DFT results

* reactant complex of the gas-phase protolysis MoO2(acac)2 + HCl → MoO2(acac)Cl + Hacac, singlet; Hacac: acetylacetone (enol), acac: acetylacetonate: PW6B95-D3(BJ)//ωB97X-D3(BJ) (remark: not checked against measurements) enthalpy minus the summed enthalpies of the isolated reactants, all at 298 K -29.9 kJ mol⁻¹
* B₂Nb (space group P6/mmm, hexagonal), chlorine trapped by the niobium vacancy, Cl with 10 B and 2 Nb neighbors, including Nb vacancy formation, chemical potentials from gaseous Cl₂ for Cl and the pure element for Nb: RPBE on rescaled r2SCAN geometries (remark: not checked against measurements; the real crystal is probably full of vacancies, unlike this ideal one) solution energy without ZPE correction 7.62 eV, zero-point-corrected dissolution energy (zero-point term from r²SCAN) 7.65 eV